Computed values

Calculations on a surface O atom (bonded to Si, and to Mg of the adsorbate; 0.8 Å below the adsorbate-free surface's top heavy atom) beside reacted MgCp2 (split into C5H5Mg (on O) and C5H5 (on Si)) on dehydrated amorphous SiO2 with strained, exposed Si sites and 1.4 free OH/nm² (adsorbed at an areal density of 0.69/nm²) with r2SCAN on r2SCAN+rVV10 geometries (remark: one small patch, and a learned potential made the glass; the surface is metastable, as it has a lower form; other products may be lower) yield a ground-state Bader charge of O of -1.60 e and a QTAIM charge of O in the presence of the core hole, including the hole's charge of -0.86 e.